When Cu3Ge3Si5As9 [Pmm2] is calculated with r2SCAN meta-GGA, the total magnetic moment per atom is 0.00 μ_B/atom.
We ran r2SCAN meta-GGA on Rb2Fe2O3Se [R32] and found that its enthalpy of formation is -1.57 eV per atom.